Calculated properties

Nb4C3N (Pm-3m, No. 221)
functional: PET-OMat-S (machine-learned potential)
NbC–NbN mixing energy (Fm-3m endmembers as reference): -14.89 meV atom⁻¹

Nb2CN (P4/mmm, No. 123)
functional: rVV10
remark: doubtful: the cell and its end members may not have kept one structure
NbC–NbN mixing energy (Fm-3m endmembers as reference): -8.612 meV atom⁻¹